DFT results

r2SCAN+rVV10 gives MoCl5 adsorbed on aminated monoclinic HfO2(001), with 3.8 bridging NH2 and 3.8 bridging OH per nm² (1.06 nm² cell) (remark: not checked against measurements; the adsorbed molecule has a nearly broken bond; the slab has a lower form) a molecular adsorption energy (negative if bound) of -1.97 eV.
optB88-vdW//r2SCAN+rVV10 gives bis(hexafluoroacetylacetonato)copper adsorbed on a full inhibitor layer of butanethiol (bound by BuSH → C4H9S* + ½ H2; 6.1 per nm²) on clean (111) facet of Cu (surface cell area 1.48 nm²) (remark: not checked against measurements) a molecular adsorption energy (negative if bound) of -1.50 eV.
rev-vdW-DF2//r2SCAN+rVV10 predicts that Si2Cl6 adsorbed on a full inhibitor layer of aniline (bound by aniline → C6H6N* + ½ H2; 4.5 per nm²), less one molecule per cell, on pristine TiN(100) (surface cell area 1.78 nm²) (remark: not checked against measurements; it binds more strongly between the inhibitors) has a molecular adsorption energy (negative if bound) of -0.49 eV.
RPBE//r2SCAN+rVV10 predicts that H2 adsorbed on a full inhibitor layer of aniline (bound by aniline → C6H6N* + ½ H2; 2.7 per nm²) on clean (110) facet of W (surface cell area 1.48 nm²) (remark: r2SCAN+rVV10 missed its lab check on layers' densities and losses) has a molecular adsorption energy (negative if bound) of 0.03 eV.
r2SCAN+rVV10 predicts that bis(ethylcyclopentadienyl)ruthenium adsorbed on a full inhibitor layer of (dimethylamino)dimethyl(octyl)silane (bound by SiMe2(nOct)(NMe2) + H* → SiC10H23* + C2H7N; 2.8 per nm²) on amorphous SiO2 with 4.1 OH/nm² (surface cell area 1.45 nm²) (remark: not checked against measurements; one patch of a glass that a learned potential made; the slab has a lower form) has a molecular adsorption energy (negative if bound) of -1.08 eV.
rev-vdW-DF2//r2SCAN+rVV10 gives MoCl5 adsorbed on a full inhibitor layer of aniline (bound by aniline → C6H6N* + ½ H2; 3.3 per nm²), less one molecule per cell, on clean (10-10) facet of Ru (surface cell area 0.92 nm²) (remark: not checked against measurements; its electronic state is in doubt; r2SCAN+rVV10's magnetism here may be an artefact) a molecular adsorption energy (negative if bound) of -2.82 eV.